diffusion of the N vacancy along the Σ13 (510)[001] symmetric tilt grain boundary in rock-salt TiN
functional: RPBE
remark: not checked against measurements
segregation energy relative to the same defect in bulk TiN (negative = favourable): 0.06 eV